At the PBEsol on r²SCAN+rVV10 geometries level, a shorted capacitor of wurtzite Al0.67Sc0.33N (0001) between Mo(110) electrodes (8 cation planes thick, ordered alloy with zigzag chains of the rarer cation, bcc Mo strained to fit the film, abrupt single-domain model, with W in place of the metal of the electrode's first plane at its top interface, polarized away from the top interface) (remark: not checked against measurements) shows an out-of-plane internal field E_int in the film (positive if parallel to the polarization) of 2.2 MV/cm.
According to r²SCAN+rVV10, the band of the Si-O stretch of O bonded to Ga and Si (mixed with the Ga-O stretch of O bonded to Ga and Si; one mode per cell) at the reacting site before the step O-SiH3* + H2O → O-SiH2(OH)* + H2 (earlier: SiH3(NiPr2) binds at O-H and loses NiPr2 as HNiPr2) on amorphous InGaZnO₄ slab bearing 6.9 OH per square nanometer of surface (A_cell = 1.2 nm²) (remark: one small patch, and a learned potential made the glass) has a d_avg of the bonds involved in the stretching mode of 1.620 Å, a Cartesian spring constant between the bonded atoms along the internuclear axis of 28.8 eV/Å² and a proportion of the band due to the named motion of 59 %.